Computed values

| formula | functional | remark | log10 of the upper limit to the high-pressure-limit rate constant (s⁻¹) at 200 °C | log10 of the upper limit to the high-pressure-limit rate constant (s⁻¹) at 300 °C | log10 of the upper limit to the high-pressure-limit rate constant (s⁻¹) at 400 °C |
|---|---|---|---|---|---|
| gas-phase reaction TaF2(OH)3 → TaF(OH)3 + F | a collision-limit estimate on PBE0-D3(BJ) | not checked against measurements | -45.1 | -34.0 | -26.1 |
| the gas-phase reaction Si(NHMe)(NMe2)3 → Si(NMe2)3 + NHMe | a collision-limit estimate on r2SCAN-D4//PBE0-D3(BJ) | not checked against measurements | -23.7 | -16.1 | -10.7 |